DFT results

| crystal | space group | system | functional | remark | result |
|---|---|---|---|---|---|
| SiO2 on Si(111) | - | Si atom (bonded to 1 H at 1.70 Å and 4 Si at 2.33 to 2.53 Å; bonded to the added H; 7.9 Å into the Si from the interface) at interstitial H (charge -1; 8.5 Å into the Si from the interface) in a stack | HSE06 ΔSCF | atoms' shifts narrowly missed their lab check; one small model of the interface; the frozen core made Si's shifts 12% too large in test molecules | Si 2p CLS vs. the average BE inside defect-free Si -0.52 eV |
| the aqueous cleavage of the Si-O bond of SiF-O at a corner of the prism Si6O9, on the edge between its two triangles, whose other corners bear H (a cluster model of SiO2) by HF | - | 3 further explicit waters, etchant at 1 mol/L, associative path | ωB97M-V/C-PCM//B3LYP-D4 | this method missed its lab check; the change with temperature is unreliable | log10 k (Eyring, per bond, k in s⁻¹, 80 °C, 1 M etchant) 1.6 |
| BCl3 adsorption on AlN(10-10) bearing Al–OH and N–H terminations, one per top atom | - | coverage 1.08 per nm², intact | ωB97M-V//r²SCAN+rVV10 | not checked against measurements; the surface is metastable, as it has a lower form; a bond of the surface opens | adsorption energy (negative if bound) -1.60 eV |
| GaN:Be,Si (12.5 and 12.5 cat%, respectively), layered hexagonal structure with the layers fixed flat | - | stress-free, one quasi-random Ga36Be6Si6N48 cell | DFT (PBEsol) | the same calculation in HSE06 missed its lab check | theoretical energy band gap (counting any defect levels) 1.46 eV |
| aqueous-phase scission of the indium–oxygen bond in In(OH)F(H2O)-OIn(OH)2(H2O) (a molecular model for In2O3) by the HF2⁻ ion | - | 3 further explicit waters, etchant at 1 mol/L, a path on which the metal first binds the new group | PBE0-D3(BJ)/SMD//B3LYP-D4 | this method missed its lab check; includes the metal's uptake of water; the metal may hold too few waters; forms with a further bridge, which can be much lower, were left out | relative Gibbs energy of the post-reaction complex (25 °C, separated reactants as zero) -46.9 kJ mol⁻¹ |
| amorphous In-Ga oxide (In:Ga = 1:5) | - | O atom (bonded to 3 Ga; 3.03 Å from the defect) at an O vacancy with one H 2.2 Å away (charge -1; as H on metal; the missing O was bonded to 3 Ga; the metals nearest to the vacant site are Ga at 1.5 Å, Ga at 1.6 Å, Ga at 2.2 Å, In at 3.2 Å and Ga at 3.4 Å) | HSE06 on r²SCAN geometries | such values missed their lab check; a learned potential made the glass; metals trap two of the electrons, and in HSE06 such forms are almost never as stable as charge +1 | ¹⁷O QCC (C_Q) 5.01 MHz |
| amorphous indium gallium zinc oxide with an atomic ratio of In:Ga:Zn = 5:1:6 | - | H atom (neighbours Zn at 1.58 Å (which has 3 O), In at 2.24 Å (3 O); nearest O at 2.40 and 2.73 Å) at an O vacancy with one H 3.7 Å away (charge -1; as H on metal; the missing O was bonded to 2 In and 2 Zn; the metals nearest to the vacant site are Zn at 1.8 Å, In at 2.0 Å, Zn at 2.3 Å, In at 2.7 Å and In at 3.4 Å) | HSE06 on r²SCAN geometries | such values missed their lab check, which had only other elements; a learned potential made the glass; it may ionize in a larger cell; metals trap two of the electrons, and in HSE06 such forms are almost never as stable as charge +1 | NQCC C_Q for ²H 0.058 MHz; asymmetry η_Q of the quadrupole coupling tensor 0.30 |
| wurtzite GaN co-doped with Mg (16.7% of cation sites) and Sn (16.7% of cation sites) | - | stress-free, one quasi-random Ga32Mg8Sn8N48 cell | r²SCAN+rVV10 | - | effective coordination of N atoms 3.9; average first-shell bond length of N 1.984 Å |
| α-quartz SiO2(0001) with 9.7 geminal silanols per nm² | - | etch step (*O)SiF3 + F2(g) → *OF + SiF4(g) (F2 breaking the last Si-O back bond; once the site has reacted with 1 HF), 1.44 nm² cell | r²SCAN+rVV10 | - | vacuum-referenced highest occupied eigenvalue of the slab prior to the step -8.18 eV; position of the slab's lowest empty level prior to reaction, with the vacuum level set to zero -1.93 eV; top of the slab's occupied states relative to vacuum at the end of the step, with any evolved gas removed -8.12 eV; lowest unoccupied energy level of the slab relative to vacuum after the reaction step and removal of any gaseous product -4.07 eV |
| aqueous [Ba(HO2)(H2O)8]⁺ ion | - | capped square antiprismatic, singlet, ligand bound by 1 OH, protonated at coordinated O; ligand, in any protonation state: peroxide | ωB97M-V/SMD//B3LYP-D4 with no outer waters | - | intrinsic atomic orbital (IAO) charge of the Ba atom 1.82 e; IAO-derived net charge of bound HO2 -0.73 e; average IAO charge per water ligand -0.01 e; max q_IAO(H) 0.422 e |
| wurtzite Al0.75Sc0.25N carrying Ca on the cation sublattice at 4.17% site occupancy and O on the anion sublattice at 4.17% site occupancy | - | stress-free, one quasi-random Al34Sc12Ca2N46O2 cell, uniform polarization reversal through the layered hexagonal structure | HSE06 on r²SCAN+rVV10 geometries | - | theoretical energy band gap (at the transition state) 3.17 eV |
| substitutional nitrogen (N_O) near the interface in an amorphous Al2O3-on-InGaZnO4 stack, both layers amorphous | - | 2.7 Å into the amorphous InGaZnO4 from interface 2, at a site bonded to 1 Ga + 2 In + 1 Zn | hybrid DFT (HSE06) | one site in one model; includes a wider rearrangement of the stack; this method missed its lab check | effective correlation energy U_eff at charge state +1 0.61 eV; effective correlation energy U_eff at charge state 0 -1.42 eV |
| hexagonal La2O3 | P-3m1 | B replacing La | DFT (r2SCAN) | this charge state isn't settled | nearest-neighbour distance d_NN of B (neighbour: O), charge -1 1.39 Å; B displacement from the ideal lattice site, charge state -1 1.31 Å; nearest-neighbour distance d_NN of B (neighbour: O), charge -4 1.33 Å; B displacement from the ideal lattice site, charge state -4 1.67 Å |
| cubic Sc2O3 | Ia-3 | In migration by the interstitial mechanism, path: the lowest for long-range travel, charge +1 | DFT (r2SCAN) | not checked against measurements | migration barrier E_m 1.45 eV |
| AlSb | - | Cu in an interstitial position, charge +1, no free-carrier scattering, 1e20 defects/cm³, 300 K, relaxation-time approximation | r²SCAN + T-matrix and Boltzmann transport | this method missed its lab check on dopants that give free carriers; the defect's scattering is probably a little low | vibrational frequency below which modes carry 50% of the phonon heat flux 1.2 THz; Λ_ph at 50% cumulative κ_ph 360 nm |
| Zn2SnO4 (P4122) with 6.25% of the Sn atoms replaced by Sb (7.7×10²⁰ cm⁻³) | - | periodic array of neutral dopants, at the undoped r2SCAN lattice | DFT (r2SCAN) | the same calculation in HSE06 missed its lab check | relative change in optical effective mass due to spin-orbit coupling for the undoped host with rigid bands at the same electron density 0.0 % |
| hydroxyl-covered m-HfO2(-111) with terminal OH at 2.3/nm², bridging OH at 2.3/nm² and H2O at 2.3/nm² | - | C atom (bonded to 2 H, N and C; one of 4 alike) of intact adsorbed Hf(NEtMe)4, coverage 0.76 per nm² | PBEsol ΔSCF on r²SCAN+rVV10 geometries | not checked against measurements; at best metastable, as a reacted form is lower; a bond of the surface opens | XPS chemical shift of C 1s vs. C bonded to 2 H, N and C in Hf(NEtMe)4(g) -0.86 eV |
| C_i near the a-Al2O3/a-InGaZn4O7 interface | - | 1.8 Å into the amorphous InGaZn4O7 from interface 1, bonded to 3 O at charge +4, bonded to 1 O + 2 Zn at charge 0 | hybrid DFT (HSE06) | one site in one model; its depth differs with its charge | total spin magnetic moment (q = +3) 1 μB; shortest bond length of the C atom, to O, charge state +3 1.326 Å; IAO charge on the carbon atom (q = +3) 0.42 e; highest Hirshfeld atomic spin density, on C, q = +3 0.43 μB |
| the gas-phase ligand exchange Sn(N(CH3)2)4 + Al(CH3)3 → Sn(N(CH3)2)3(CH3) + Al(N(CH3)2)(CH3)2 | - | - | ωB97M-V//ωB97X-D3(BJ) | not checked against measurements | H(products) − H(reactants) at 298 K -80.4 kJ mol⁻¹; Gibbs free energy of reaction at 100 °C and 1 bar -86.1 kJ mol⁻¹; Gibbs free energy of reaction at 200 °C and 1 bar -88.1 kJ mol⁻¹; Gibbs free energy of reaction at 300 °C and 1 bar -90.3 kJ mol⁻¹; Gibbs free energy of reaction at 400 °C and 1 bar -92.5 kJ mol⁻¹ |
| the aqueous cleavage of the Si-Ge bond of Si(OH)2-Ge on an edge of a ten-atom cage cut from silicon and capped with H, as on a (100) face, with Si elsewhere (a cluster model of SiGe) by HF2⁻ | - | 3 further explicit waters, etchant at 1 mol/L, associative path | ωB97M-V/SMD//B3LYP-D4 | this method missed its lab check; the change with temperature is unreliable; ωB97M-V's barriers for Ge and SiGe are far above those from measured etch rates | overall free-energy barrier ΔG‡ (80 °C, largest climb from the reactants or any earlier minimum) 50.1 kJ mol⁻¹; log10 k (Eyring, per bond, k in s⁻¹, 80 °C, 1 M etchant) 5.5 |
| AlI3 adsorbed on Al-terminated γ-TiAl(110) precovered with 17.5 Al per nm² | - | 1.37 nm² cell | rev-vdW-DF2 | - | nearest-neighbour distance from adsorbate Al to surface Al 2.53 Å; shortest I–Al bond length between adsorbate and surface 2.74 Å; max. Al-I bond length (adsorbate) 2.73 Å |
| gas-phase silylation reaction Al(N(CH3)2)3 + Si2H6 → Al(N(CH3)2)2(SiH3) + SiH3N(CH3)2 | - | - | PBE0-D3(BJ)//ωB97X-D3(BJ) | not checked against measurements | H(products) − H(reactants) at 298 K 24.6 kJ mol⁻¹ |
| beta-ZrF4 (100) | - | ligand transfer F* + AlCl(CH3)2 → CH3* + AlFCl(CH3), which hands CH3 to a top Zr atom (originally bonded to 6 F; already with 1 CH3 in place of as many F), 1.54 nm² cell | RPBE//r²SCAN+rVV10 | not checked against measurements | adsorption energy before reaction (negative if bound) -0.22 eV; reaction energy from the separated reactants to the adsorbed products, before desorption 1.02 eV; ΔE (separated reactants → separated products, most stable surface structure found) 0.76 eV |
| 2H-MoTe2:Re (P63/mmc, [Re] = 4.1×10²⁰ cm⁻³, 3.12% of Mo sites) | - | bulk layered crystal, periodic array of neutral dopants, at the undoped r2SCAN+rVV10 lattice, site symmetry mm2, no spin-orbit coupling | TASK on r²SCAN+rVV10 geometries | not checked against measurements; another form is close in energy, and other methods may prefer it | height of the K conduction valley above the conduction band minimum, undoped host 0.027 eV; shift on doping of the K conduction valley relative to the conduction band minimum 0.011 eV; energy of the K valence-band valley below the valence-band maximum in the undoped host 0.038 eV; Δ(E_VBM − E_K) of the valence valley at K on doping -0.005 eV |